TaNb2Ru5B2 (P4/mbm, no. 127)
functional: DFT (r2SCAN)
avg. Bader charge (Ta): 1.30 e
avg. Bader charge (Nb): 1.36 e
avg. Bader charge (Ru): -0.69 e
avg. Bader charge (B): -0.27 e

WFe2Ni6 (C2/m, no. 12)
functional: DFT (r2SCAN)
avg. Bader charge (W): 0.62 e
avg. Bader charge (Fe): 0.30 e
avg. Bader charge (Ni): -0.20 e